Relaxed structures from a DFT study of Bi on Si's site next to Pt on Si's site in Si (Fd-3m)

They can include metastable forms and reference structures, such as a clean host or a free molecule. Learned potentials proposed many of the starting structures, and made any amorphous part.

A periodic cell (BiPtSi254, charge +1), relaxed in HSE06:
256
Lattice="-10.8781 10.8781 10.8781 10.8781 -10.8781 10.8781 10.8781 10.8781 -10.8781" pbc="T T T"
Si 10.879 8.162 -8.159
Si 9.523 6.808 -6.796
Si 6.799 9.519 -6.799
Si 9.518 12.234 -6.804
Si 8.152 13.593 -5.451
Si 5.438 5.445 -5.439
Si 10.879 5.454 -5.428
Si 8.16 8.162 -5.437
Si 5.445 16.3 -5.432
Si 4.08 4.1 -4.064
Si 9.522 4.088 -4.075
Si 6.801 6.804 -4.077
Si 12.241 6.818 -4.063
Si 4.078 9.519 -4.079
Si 9.519 9.526 -4.077
Si 6.777 12.241 -4.1
Si 8.125 10.879 -2.752
Si 5.443 2.724 -2.714
Si 10.88 2.722 -2.718
Si 8.161 5.447 -2.716
Si 13.598 5.428 -2.731
Si 2.72 5.451 -2.71
Si 5.441 8.162 -2.717
Si 10.878 8.188 -2.693
Si 5.426 13.593 -2.726
Si 2.721 16.276 -2.679
Si 4.081 1.366 -1.355
Si 1.362 4.08 -1.361
Si 6.803 4.088 -1.355
Si 12.24 4.08 -1.361
Si 4.082 6.808 -1.354
Si 9.525 6.81 -1.352
Si 14.959 6.782 -1.381
Si 6.8 9.526 -1.359
Si 4.074 12.234 -1.359
Si 9.453 12.286 -1.424
Si 6.769 14.974 -1.377
Si 4.07 17.676 -1.351
Si 9.542 1.365 -1.335
Si 1.353 14.932 -1.335
Si 5.437 0.006 0.004
Si 10.892 0 0.014
Si 16.313 0.001 0.001
Si 21.75 -0.003 0.001
Si 2.722 2.725 0.001
Si 8.16 2.722 0.003
Si 13.6 2.718 -0.006
Si 0.002 5.437 -0.002
Si 10.879 5.439 0.002
Si 5.45 5.454 0.001
Si 13.591 8.134 -0.021
Si 2.718 8.162 0.001
Si 8.184 8.188 0.001
Si 5.434 10.878 -0.001
Si 2.719 13.583 0.015
Si 8.118 13.621 -0.023
Si -0.003 16.315 0.003
Si 5.426 16.324 0.005
Si 2.713 19.038 0.004
Si 4.072 -1.354 1.359
Si 9.518 -1.355 1.363
Si 14.956 -1.358 1.361
Si 1.366 1.353 1.357
Si 6.798 1.363 1.362
Si 12.244 1.362 1.366
Si 17.677 1.358 1.357
Si -1.335 4.054 1.354
Si 4.086 4.088 1.36
Si 9.517 4.08 1.362
Si 14.96 4.074 1.353
Si 1.361 6.798 1.356
Si 6.815 6.818 1.364
Si 12.244 6.789 1.367
Si 4.077 9.519 1.361
Si 9.554 9.578 1.368
Si 1.357 12.231 1.367
Si 6.79 12.246 1.352
Si -1.362 14.958 1.362
Si 4.074 14.957 1.363
Si 1.356 17.676 1.362
Si 5.425 -2.707 2.722
Si 10.877 -2.715 2.72
Si 16.316 -2.719 2.719
Si 2.719 0 2.72
Si 8.156 0.003 2.722
Si 13.597 -0.001 2.72
Si 19.034 -0.002 2.717
Si 0.014 2.705 2.719
Si 5.434 2.718 2.719
Si 10.872 2.718 2.723
Si 16.315 2.715 2.714
Si -2.679 5.398 2.722
Si 2.721 5.441 2.717
Si 8.146 5.428 2.72
Si 13.599 5.424 2.722
Si 10.856 8.134 2.713
Si 0.003 8.16 2.714
Si 5.438 8.16 2.719
Si -2.706 10.876 2.722
Si 2.72 10.878 2.72
Si 8.145 10.883 2.715
Si 0 13.603 2.723
Si 5.434 13.598 2.72
Si -2.71 16.329 2.72
Si 2.716 16.319 2.722
Si 4.078 -4.08 4.079
Si 14.957 -4.074 4.08
Si 1.36 -1.359 4.078
Si 6.798 -1.359 4.079
Si 12.238 -1.358 4.078
Si 4.077 1.359 4.078
Si 9.509 1.36 4.087
Si 14.951 1.361 4.074
Si 1.363 4.079 4.074
Si 6.788 4.073 4.082
Si 12.231 4.074 4.082
Si 17.677 4.07 4.071
Si -1.352 6.798 4.071
Si 4.078 6.799 4.079
Si 9.497 6.782 4.082
Si 14.963 6.77 4.086
Si -4.052 9.511 4.086
Si 1.358 9.524 4.073
Si 6.793 9.518 4.08
Si -1.356 12.245 4.082
Si 4.077 12.237 4.078
Si -4.064 14.978 4.081
Si 1.359 14.966 4.087
Si 12.124 9.308 4.289
Si 2.718 -2.718 5.439
Si 8.16 -2.721 5.436
Si 13.596 -2.719 5.438
Si -0.001 0 5.435
Si 5.437 0.001 5.439
Si 10.879 0.001 5.435
Si 16.304 -0.003 5.427
Si 2.719 2.72 5.435
Si 13.591 2.715 5.438
Si 0.004 5.446 5.427
Si 5.435 5.437 5.441
Si 10.873 5.433 5.444
Si -2.704 8.152 5.446
Si 2.722 8.172 5.426
Si 8.152 8.158 5.439
Si 0.003 10.884 5.437
Si 5.438 10.879 5.438
Si -2.715 13.602 5.444
Si 2.718 13.596 5.435
Si 8.143 2.718 5.451
Si 13.624 8.062 5.536
Si -5.345 10.851 5.534
Si 10.856 10.885 5.462
Si 6.801 -4.082 6.794
Si 12.241 -4.096 6.779
Si 4.079 -1.36 6.794
Si 9.523 -1.363 6.789
Si 1.351 1.368 6.791
Si 6.778 1.356 6.816
Si 12.234 1.358 6.799
Si -1.377 4.096 6.77
Si 4.071 4.078 6.801
Si 9.509 4.074 6.804
Si 14.949 4.07 6.8
Si -4.083 6.801 6.796
Si 1.356 6.821 6.776
Si 6.793 6.796 6.801
Si -6.793 9.511 6.827
Si -1.352 9.527 6.799
Si 4.078 9.519 6.799
Si 9.497 9.516 6.814
Si 1.361 12.241 6.799
Si 6.815 12.234 6.779
Si 4.082 14.951 6.789
Si 12.231 6.736 6.861
Si -4.019 12.244 6.86
Si 10.879 -2.731 8.144
Si 2.714 0.005 8.146
Si 8.168 -0.001 8.147
Si -0.023 2.742 8.119
Si 2.718 5.474 8.124
Si 5.45 13.596 8.144
Si 8.161 -5.443 8.15
Si 5.438 -2.72 8.152
Si 13.594 -0.002 8.157
Si 5.408 2.719 8.185
Si 10.875 2.716 8.161
Si -2.726 5.445 8.153
Si 8.149 5.435 8.162
Si -5.433 8.152 8.175
Si 0.004 8.171 8.152
Si 5.436 8.157 8.161
Si 10.873 8.154 8.164
Si -8.157 10.876 8.173
Si -2.68 10.876 8.199
Si 2.721 10.881 8.157
Si 8.146 10.877 8.169
Si 6.803 -6.804 9.51
Si 9.522 -4.084 9.51
Si 6.814 -1.362 9.498
Si 12.237 -1.367 9.51
Si 9.516 1.357 9.518
Si 1.31 4.147 9.451
Si 6.787 4.072 9.526
Si -1.377 6.829 9.501
Si 4.071 6.797 9.519
Si 9.509 6.794 9.523
Si -4.08 9.527 9.527
Si 1.363 9.524 9.519
Si 6.789 9.515 9.524
Si 12.231 9.515 9.523
Si 4.086 12.238 9.51
Si 9.517 12.235 9.517
Si 1.367 -1.299 9.556
Si 4.017 1.353 9.556
Si -0.052 0.147 10.828
Si 2.569 2.775 10.825
Si 8.16 -8.162 10.876
Si 5.444 -5.445 10.874
Si 8.164 -2.725 10.874
Si 5.461 0.007 10.857
Si 10.879 -0.003 10.872
Si 8.157 2.718 10.88
Si 5.409 5.413 10.878
Si -0.024 5.48 10.855
Si 8.143 8.147 10.88
Si -2.727 8.171 10.883
Si 2.719 8.163 10.877
Si 4.289 -1.57 12.125
Si 6.861 -4.142 12.232
Si 9.522 -1.363 12.231
Pt 1.337 1.385 12.215
Si 6.807 1.353 12.245
Si 4.018 4.044 12.246
Si -1.428 4.147 12.189
Si -4.102 6.821 12.234
Si 1.351 6.808 12.23
Si 6.779 6.782 12.242
Si 9.509 9.511 12.238
Si -0.054 2.774 13.447
Si 5.535 -2.817 13.625
Si 5.461 2.74 13.59
Si -2.755 5.474 13.597
Si 2.714 5.453 13.593
Bi 2.842 -0.129 13.72
Si -1.323 1.353 14.896
Si 1.367 4.043 14.896
Si -4.078 4.078 14.95
Si -1.36 6.797 14.95
Si 4.285 1.471 15.164
Si -2.694 2.719 16.287
Si 2.711 2.74 16.34
Si -5.438 5.437 16.314
Si 0 5.413 16.287
Si 1.366 1.353 17.686
Si -1.353 4.072 17.666
Si 0.001 2.718 19.036

A periodic cell (BiPtSi254, net moment 1 μB), relaxed in r2SCAN:
256
Lattice="-10.8885 10.8885 10.8885 10.8885 -10.8885 10.8885 10.8885 10.8885 -10.8885" pbc="T T T"
Bi 10.985 8.263 -8.07
Si 6.809 9.534 -6.804
Si 10.904 5.422 -5.405
Si 5.445 5.453 -5.445
Si 8.144 8.182 -5.405
Si 5.448 10.892 -5.44
Si 9.534 4.067 -4.059
Si 14.972 4.096 -4.083
Si 6.789 6.812 -4.059
Si 12.263 6.851 -4.097
Si 4.083 9.53 -4.081
Si 9.573 9.541 -4.097
Si 6.817 12.25 -4.083
Si 10.891 2.708 -2.705
Si 16.331 2.729 -2.723
Si 8.168 5.446 -2.72
Si 13.611 5.464 -2.73
Si 5.43 8.169 -2.705
Si 10.898 8.176 -2.71
Si 2.72 10.887 -2.72
Si 8.186 10.889 -2.73
Si 5.451 13.609 -2.723
Si 14.968 1.367 -1.363
Si 6.804 4.082 -1.367
Si 12.248 4.095 -1.367
Si 4.074 6.801 -1.355
Si 9.529 6.807 -1.361
Si 1.361 9.523 -1.357
Si 6.816 9.527 -1.367
Si 4.089 12.246 -1.363
Si 4.112 17.657 -1.431
Si 14.97 6.799 -1.338
Si 12.248 9.526 -1.326
Si 9.521 12.248 -1.338
Si 2.753 19.018 -0.108
Si 10.879 -0.004 0.007
Si 16.329 0.006 -0.002
Si 2.72 2.739 -0.043
Si 8.155 2.718 -0.003
Si 13.607 2.729 -0.004
Si 0.008 5.444 -0.005
Si 5.44 5.434 -0.003
Si 10.883 5.442 0.003
Si 16.333 5.438 0.013
Si 2.718 8.157 0.007
Si 8.164 8.161 0.003
Si 13.609 8.158 0.022
Si 0.011 10.884 0.013
Si 5.451 10.885 -0.004
Si 10.88 10.887 0.022
Si 2.728 13.607 -0.002
Si 8.16 13.611 0.013
Si 1.303 1.378 1.248
Si 1.487 17.573 1.226
Si 9.507 -1.35 1.372
Si 14.969 -1.349 1.365
Si 6.774 1.37 1.355
Si 12.242 1.367 1.356
Si 17.677 1.387 1.355
Si -1.34 4.078 1.362
Si 4.092 4.052 1.355
Si 9.514 4.078 1.359
Si 14.963 4.085 1.368
Si 1.372 6.785 1.372
Si 6.8 6.792 1.359
Si 12.241 6.798 1.371
Si -1.344 9.519 1.377
Si 4.088 9.521 1.356
Si 9.52 9.519 1.371
Si 1.373 12.247 1.365
Si 6.806 12.242 1.368
Si -1.351 14.963 1.372
Si 4.109 14.955 1.355
Si 2.778 0.056 2.443
Si 5.438 -2.684 2.717
Si 10.873 -2.705 2.728
Si 16.328 -2.71 2.729
Si 8.133 0.018 2.725
Si 13.605 0.008 2.72
Si 19.032 0.043 2.727
Si 0.037 2.716 2.717
Si 10.876 2.719 2.72
Si 16.323 2.732 2.727
Si -2.706 5.434 2.722
Si 2.74 5.412 2.725
Si 8.136 5.414 2.727
Si 13.603 5.44 2.728
Si 0.016 8.151 2.728
Si 5.441 8.154 2.72
Si 10.872 8.151 2.729
Si -2.711 10.883 2.73
Si 2.73 10.883 2.72
Si 8.162 10.881 2.728
Si 0.012 13.606 2.729
Si 5.454 13.601 2.727
Si 2.764 16.31 2.727
Si 5.348 2.627 2.754
Si 4.094 -4.056 4.079
Si 14.969 -4.074 4.088
Si 9.491 -4.043 4.085
Si 12.242 -1.35 4.082
Si 6.713 -1.259 4.107
Pt 3.963 1.241 4.058
Si -1.335 1.373 4.079
Si 9.51 1.366 4.086
Si 14.972 1.356 4.081
Si 1.463 3.992 4.107
Si 6.751 4.029 4.065
Si -4.072 4.078 4.082
Si 12.242 4.074 4.081
Si -1.321 6.769 4.085
Si 4.088 6.788 4.086
Si 9.505 6.783 4.079
Si 14.974 6.798 4.082
Si -4.067 9.513 4.085
Si 1.372 9.52 4.082
Si 6.795 9.52 4.081
Si 12.237 9.515 4.083
Si -1.352 12.247 4.088
Si 4.078 12.25 4.081
Si 9.519 12.252 4.082
Si 1.367 14.976 4.084
Si -1.497 17.558 4.213
Si 1.745 -0.977 4.253
Si 5.443 -5.429 5.446
Si 10.866 -5.413 5.435
Si 8.111 -2.667 5.443
Si 13.606 -2.709 5.441
Si 10.876 0.003 5.44
Si -2.707 2.721 5.446
Si 8.147 2.724 5.449
Si 13.606 2.709 5.437
Si -5.437 5.436 5.438
Si 0.055 5.389 5.443
Si 5.446 5.425 5.449
Si 10.879 5.434 5.439
Si -2.691 8.144 5.435
Si 2.725 8.154 5.44
Si 8.156 8.157 5.439
Si 13.61 8.16 5.437
Si -5.436 10.882 5.439
Si 0.013 10.884 5.441
Si 5.431 10.885 5.437
Si 10.882 10.888 5.437
Si -2.714 13.612 5.444
Si 2.725 13.615 5.449
Si 2.809 -2.666 5.488
Si 0.056 0.087 5.488
Si 5.362 0.129 5.552
Si 2.851 2.64 5.551
Si 9.518 -6.786 6.788
Si 14.97 -6.799 6.798
Si 6.799 -4.066 6.814
Si 12.242 -4.068 6.796
Si 9.514 -1.35 6.808
Si 12.246 1.35 6.8
Si -1.344 4.078 6.813
Si 9.519 4.078 6.803
Si 14.978 4.063 6.786
Si -4.064 6.796 6.788
Si 1.371 6.792 6.808
Si 6.8 6.797 6.803
Si 12.247 6.793 6.788
Si -1.346 9.52 6.796
Si 4.072 9.524 6.8
Si 9.515 9.525 6.788
Si -4.078 12.248 6.798
Si 1.363 12.25 6.808
Si 6.785 12.256 6.786
Si 4.136 -1.344 6.901
Si 1.378 1.415 6.901
Si 6.823 1.381 6.864
Si 4.103 4.101 6.864
Si 13.607 -5.43 8.149
Si 13.611 5.418 8.133
Si -5.423 8.161 8.133
Si 10.881 8.16 8.138
Si -2.708 10.886 8.149
Si 8.14 10.889 8.133
Si 8.166 -5.434 8.164
Si 5.473 -2.732 8.229
Si 10.881 -2.716 8.163
Si 2.72 -0.001 8.221
Si 8.18 0.001 8.199
Si 5.461 2.739 8.218
Si 10.882 2.706 8.155
Si -0.01 2.751 8.229
Si -2.712 5.444 8.164
Si 8.163 5.441 8.169
Si 2.723 5.458 8.199
Si 0.006 8.159 8.163
Si 5.428 8.16 8.155
Si 2.72 10.887 8.168
Si -5.442 13.613 8.152
Si 6.805 -6.797 9.527
Si 12.246 -6.791 9.498
Si 9.53 -4.08 9.53
Si 9.541 1.359 9.548
Si -4.075 4.083 9.527
Si 12.254 4.058 9.502
Si -1.358 6.808 9.53
Si 4.081 6.819 9.548
Si 9.53 6.808 9.515
Si -4.069 9.524 9.498
Si 1.356 9.527 9.531
Si 6.78 9.532 9.502
Si 12.241 9.519 9.486
Si -6.806 12.249 9.504
Si -1.365 12.241 9.533
Si 9.49 12.279 9.457
Si 6.827 -1.359 9.565
Si 4.09 1.368 9.561
Si 1.362 4.105 9.565
Si 6.818 4.096 9.563
Si -5.428 10.886 10.846
Si 10.851 10.92 10.78
Si 8.172 -8.159 10.883
Si 8.183 -2.726 10.91
Si 5.449 -0.002 10.911
Si 2.72 2.728 10.911
Si 8.174 2.719 10.906
Si 10.879 5.409 10.853
Si -5.437 5.45 10.883
Si -0.004 5.461 10.91
Si 5.441 5.452 10.906
Si -2.722 8.174 10.884
Si 2.718 8.178 10.902
Si 8.131 8.157 10.853
Si -6.789 9.47 12.137
Si 9.407 9.654 12.114
Si 6.814 -4.09 12.258
Si 4.085 -1.366 12.263
Si 1.355 1.364 12.263
Si 6.811 1.358 12.266
Si -1.368 4.093 12.258
Si 4.08 4.089 12.266
Si -4.089 6.827 12.25
Si 1.353 6.823 12.266
Si 6.797 6.816 12.26
Si 5.451 -2.73 13.617
Si 2.711 -0.011 13.616
Si -0.008 2.729 13.617
Si 5.428 2.706 13.617
Si 8.129 5.407 13.602
Si -2.732 5.46 13.611
Si 2.716 5.455 13.618
Si 4.071 1.349 14.975
Si -4.088 4.095 14.97
Si 1.346 4.1 14.974
Si 6.783 4.061 14.977
Si -2.73 2.73 16.327
Si 2.715 2.731 16.327
Si 4.086 -1.366 17.68
Si 1.356 1.365 17.68
Si 2.723 0.001 19.033
Si -0.006 2.744 19.021

A periodic cell (BiPtSi254, net moment 3 μB), relaxed in r2SCAN:
256
Lattice="-10.8885 10.8885 10.8885 10.8885 -10.8885 10.8885 10.8885 10.8885 -10.8885" pbc="T T T"
Si 9.53 9.532 -9.526
Si 10.894 8.172 -8.167
Si 8.166 10.889 -8.165
Si 9.536 6.815 -6.805
Si 6.806 14.969 -6.807
Si 5.443 5.451 -5.444
Si 8.166 8.168 -5.446
Si 8.164 13.61 -5.444
Si 4.086 4.11 -4.057
Si 9.531 4.084 -4.082
Si 6.806 6.809 -4.082
Si 12.248 6.797 -4.094
Si 9.524 9.528 -4.084
Si 6.79 12.25 -4.098
Si 4.081 14.969 -4.082
Si 5.445 2.725 -2.716
Si 10.889 2.72 -2.721
Si 16.325 2.72 -2.718
Si 8.165 5.443 -2.722
Si 13.607 5.427 -2.741
Si 2.718 5.462 -2.706
Si 5.442 8.168 -2.721
Si 10.886 8.154 -2.735
Si 2.722 10.889 -2.722
Si 8.145 10.89 -2.743
Si 5.443 13.611 -2.723
Si 2.723 16.315 -2.705
Si 4.084 1.363 -1.356
Si 14.967 1.359 -1.358
Si 1.361 4.084 -1.359
Si 6.806 4.085 -1.357
Si 12.249 4.081 -1.362
Si 17.694 4.079 -1.363
Si 4.082 6.815 -1.351
Si 9.525 6.806 -1.363
Si 14.974 6.778 -1.388
Si 1.362 9.532 -1.357
Si 6.804 9.528 -1.363
Si 12.236 9.525 -1.375
Si 4.084 12.249 -1.361
Si 9.503 12.248 -1.384
Si 1.36 14.961 -1.35
Si 6.804 14.97 -1.36
Si 4.081 17.693 -1.358
Si 1.359 20.415 -1.357
Si 9.538 1.362 -1.35
Si 0 0.003 0.001
Si 5.444 0 0.002
Si 10.893 -0.004 0.006
Si 16.326 -0.001 0.006
Si 2.719 2.722 0.002
Si 8.166 2.721 0.002
Si 13.607 2.72 0
Si 0.001 5.444 0.002
Si 5.436 5.44 0.002
Si 10.885 5.442 -0.003
Si 16.333 5.438 -0.003
Si 13.598 8.129 -0.045
Si 2.721 8.173 0.007
Si 8.153 8.154 -0.001
Si 0 10.891 0.001
Si 5.445 10.889 0
Si 10.842 10.871 -0.046
Si 2.724 13.605 0.005
Si 0.001 16.332 0.001
Si 9.513 9.525 1.349
Si 4.077 -1.356 1.362
Si 9.526 -1.363 1.362
Si 14.967 -1.363 1.363
Si 1.362 1.36 1.362
Si 6.805 1.36 1.363
Si 12.25 1.36 1.363
Si 17.693 1.36 1.361
Si -1.351 4.072 1.36
Si 4.078 4.08 1.363
Si 9.526 4.082 1.362
Si 14.973 4.078 1.359
Si 1.361 6.805 1.362
Si 6.794 6.797 1.361
Si 12.251 6.797 1.363
Si -1.357 9.526 1.36
Si 4.084 9.53 1.363
Si 1.362 12.248 1.363
Si 6.806 12.252 1.358
Si -1.36 14.973 1.362
Si 4.084 14.972 1.361
Si 1.361 17.694 1.362
Si 5.435 -2.714 2.722
Si 16.332 -2.722 2.722
Si 2.719 0.001 2.724
Si 8.166 -0.002 2.722
Si 13.608 -0.002 2.721
Si 0.004 2.717 2.725
Si 5.437 2.715 2.723
Si 10.888 2.72 2.72
Si 16.332 2.72 2.722
Si -2.705 5.426 2.724
Si 2.721 5.444 2.724
Si 8.147 5.427 2.72
Si 13.608 5.434 2.72
Si 10.843 8.129 2.71
Si 0.001 8.166 2.723
Si 5.443 8.166 2.722
Si -2.713 10.89 2.721
Si 2.723 10.89 2.721
Si 8.167 10.89 2.719
Si 0 13.61 2.72
Si 5.446 13.61 2.721
Si 2.723 16.332 2.721
Si -2.707 16.35 2.719
Si 4.081 -4.082 4.083
Si 9.524 -4.083 4.082
Si 1.361 -1.358 4.085
Si 6.803 -1.361 4.083
Si 12.25 -1.363 4.08
Si 17.691 -1.361 4.082
Si -1.362 1.36 4.084
Si 4.079 1.359 4.085
Si 9.53 1.359 4.079
Si 14.965 1.36 4.078
Si 1.361 4.083 4.085
Si 6.794 4.073 4.084
Si 12.247 4.078 4.085
Si -1.359 6.804 4.083
Si 4.082 6.806 4.083
Si 9.5 6.779 4.086
Si 14.968 6.794 4.08
Si -4.073 9.53 4.081
Si 1.361 9.532 4.079
Si 6.805 9.53 4.08
Si 4.085 12.248 4.08
Si -1.357 12.251 4.086
Si 9.512 12.261 4.086
Si -4.058 14.998 4.087
Si 1.362 14.968 4.079
Si 12.111 9.386 4.223
Si 2.721 -2.723 5.443
Si 8.166 -2.721 5.442
Si 13.609 -2.721 5.445
Si -0.001 0 5.446
Si 5.443 -0.001 5.444
Si 10.893 0 5.439
Si 16.323 0 5.435
Si 2.72 2.722 5.447
Si 8.17 2.72 5.437
Si 13.609 2.72 5.444
Si -5.443 5.441 5.446
Si 0 5.445 5.445
Si 5.441 5.443 5.444
Si 10.885 5.438 5.445
Si -2.719 8.164 5.447
Si 2.722 8.174 5.436
Si 8.159 8.166 5.444
Si 0.001 10.888 5.445
Si 5.443 10.888 5.444
Si -2.717 13.613 5.446
Si 2.721 13.604 5.438
Si 0 16.328 5.436
Si 5.442 16.331 5.442
Si 10.887 -5.431 5.457
Si 13.619 8.124 5.487
Si -5.402 10.88 5.487
Si 10.844 10.901 5.481
Si 8.153 13.612 5.457
Si 9.525 -6.804 6.805
Si 6.806 -4.085 6.801
Si 12.248 -4.072 6.814
Si 4.079 -1.359 6.805
Si 9.535 -1.361 6.796
Si 14.97 -1.36 6.804
Si 1.357 1.363 6.807
Si 6.812 1.361 6.795
Si 12.249 1.36 6.805
Si -1.361 4.082 6.805
Si 4.081 4.084 6.805
Si 9.525 4.079 6.807
Si -4.082 6.804 6.807
Si 1.361 6.819 6.792
Si 6.801 6.804 6.807
Si 12.244 6.777 6.833
Si -6.808 9.53 6.816
Si -1.358 9.528 6.807
Si 4.082 9.528 6.804
Si 9.5 9.524 6.831
Si 1.362 12.248 6.806
Si 6.794 12.249 6.813
Si -4.055 12.255 6.834
Si 4.083 14.961 6.795
Si 8.181 0.003 8.149
Si 2.72 5.463 8.147
Si 10.885 -8.164 8.168
Si 8.165 -5.444 8.167
Si 5.443 -2.723 8.159
Si 10.888 -2.714 8.172
Si 2.718 0.001 8.167
Si -0.003 2.723 8.168
Si 5.456 2.723 8.154
Si 10.889 2.721 8.167
Si -2.721 5.442 8.168
Si 8.166 5.445 8.166
Si -5.443 8.164 8.17
Si 0 8.165 8.166
Si 5.441 8.167 8.168
Si 10.886 8.165 8.172
Si -8.168 10.89 8.176
Si -2.705 10.886 8.184
Si 2.721 10.886 8.167
Si 8.148 10.891 8.182
Si 9.526 -9.528 9.528
Si 9.53 -4.085 9.526
Si 6.83 -1.365 9.501
Si 4.085 1.372 9.513
Si 9.528 1.361 9.527
Si 1.36 4.105 9.505
Si 6.804 4.085 9.526
Si -1.361 6.805 9.529
Si 4.081 6.805 9.526
Si 9.526 6.804 9.531
Si -4.083 9.528 9.531
Si 1.361 9.525 9.528
Si 6.795 9.527 9.536
Si 5.48 0.012 10.845
Si 2.744 2.77 10.84
Si 8.167 -8.168 10.889
Si 8.171 -2.724 10.887
Si -2.722 2.723 10.886
Si 8.167 2.725 10.886
Si -5.445 5.445 10.888
Si -0.003 5.442 10.887
Si 5.456 5.457 10.888
Si -8.167 8.166 10.89
Si -2.724 8.166 10.889
Si 2.721 8.164 10.889
Si 8.17 8.174 10.89
Pt 1.142 1.583 12.031
Si 4.222 -1.502 12.113
Si 6.833 -4.112 12.245
Si -1.385 4.105 12.25
Si 4.086 4.098 12.238
Si -4.098 6.819 12.249
Si 1.358 6.803 12.247
Si 6.813 6.817 12.249
Si 6.813 1.359 12.252
Si 5.486 -2.765 13.62
Bi 2.664 0.053 13.554
Si -0.049 2.769 13.633
Si 5.48 2.766 13.599
Si 2.719 5.443 13.609
Si -2.743 5.463 13.609
Si -0.001 8.164 13.61
Si -4.084 4.085 14.97
Si 1.348 4.098 14.975
Si 4.079 6.805 14.969
Si 4.221 1.496 15.11
Si 2.71 2.766 16.369
Si 1.363 1.36 17.702
